Calculated properties

Q: What does r2SCAN give for cobalt nitride (Co$_{4}$N) (#221) (-2% [111] uniaxial strain)?
A: The mean atomic volume is 10.1 Å3/atom.

Task: estimate the HSE06+D3(BJ) result for 1T-SiTe$_{2}$ (#164) (+2% [11$\bar{2}$0] uniaxial strain).
Answer: mean atomic volume 25.5 Å3/atom

Task: estimate the r2SCAN result for Ga$_{2}$B$_{2}$N$_{3}$As (#8).
Answer: mean atomic volume 10.6 Å3/atom

Task: estimate the r2SCAN result for ordered Sn$_{0.25}$Ge$_{1.75}$C (#156).
Answer: mean atomic volume 16.0 Å3/atom

Q: What does PBEsol give for MgCdSSe (Pmm2) (+0.8% biaxial strain in the (010) plane)?
A: The mean atomic volume is 25.5 Å3/atom.

Q: What does r²SCAN+D3(BJ) give for In$_{2}$MgSiO$_{6}$ (#148)?
A: The mean atomic volume is 10.1 Å3/atom.

Q: What does MS-PBEl give for Cd$_{2}$K$_{2}$OSe$_{2}$ (#12) (under biaxial strain of -1.5% in the (010) plane)?
A: The mean atomic volume is 26.4 Å3/atom.

Task: estimate the TM result for Ca2ZnSnN (P4/mmm).
Answer: mean atomic volume 20.2 Å3/atom

Task: estimate the rMS-RPBEl result for Ba4PoTe3 (Pm-3m).
Answer: mean atomic volume 45.9 Å3/atom

Q: What does HSE06 give for double perovskite TaAlSr$_{2}$O$_{6}$ (#225)?
A: The mean atomic volume is 11.8 Å3/atom.

Task: estimate the r2SCAN result for the Co-Hf-Ga compound Co$_{2}$HfGa (#123).
Answer: mean atomic volume 13.4 Å3/atom

Task: estimate the PBEsol result for ZrSiC$_{2}$ (#160).
Answer: mean atomic volume 13.1 Å3/atom